According to r²SCAN, Cu2NiO2 (P-3m1) has a net moment of 0.29 μB per atom.
According to HISS, NiFe5 (P2/m) has a net moment of 2.69 μB per atom.
At the r²SCAN0 level, KGdTe2 (R-3m) (+1.6% uniaxial strain along [0001], other dimensions held) shows a net moment of 1.75 μB per atom.
At the LDA level, Ca2Co3Pt (R-3m) shows a net moment of 0.36 μB per atom.
According to HSE06+D3(BJ), ZrMo3S6Te2 (P3m1) has a net moment of 0.01 μB per atom.
At the GGA-PBEsol level, ScRhFeCd (I-4m2) shows a net moment of 0.43 μB per atom.
According to GGA-PBEsol, MnIr2 (Cmmm) (+3.6% uniaxial strain along [010], other dimensions held) has a net moment of 0.78 μB per atom.
According to r²SCAN+rVV10, WCo4Al3 (I4/mmm) (on the lattice of WRu4Al3) has a net moment of 0.40 μB per atom.
At the PBEsol+SOC level, Fe4Al3Si (P4/mmm) shows a net moment of 0.20 μB per atom.
At the AM05 level, Fe2Pd3Zn (P4/mmm) shows a net moment of 1.12 μB per atom.
According to r²SCAN, Sc2VPd3 (P2/m) has a net moment of 0.52 μB per atom.
According to LDA, BaSm2O3 (P-3m1) (on the lattice of BaLa2O3) has a net moment of 1.91 μB per atom.